K4HgAs2 (R-3m, no. 166)
functional: r2SCAN+rVV10
vibrational free energy at 50 K: 17 meV per atom
vibrational free energy at 100 K: 9 meV per atom
vibrational free energy at 200 K: -22 meV per atom
vibrational free energy at 298 K: -64 meV per atom
vibrational free energy at 600 K: -240 meV per atom
vibrational free energy at 1000 K: -532 meV per atom

MnTi2GeO6 (R3)
functional: r2SCAN+U
vibrational free energy at 50 K: 61 meV per atom
vibrational free energy at 100 K: 60 meV per atom
vibrational free energy at 200 K: 50 meV per atom
vibrational free energy at 298 K: 33 meV per atom
vibrational free energy at 600 K: -57 meV per atom
vibrational free energy at 1000 K: -233 meV per atom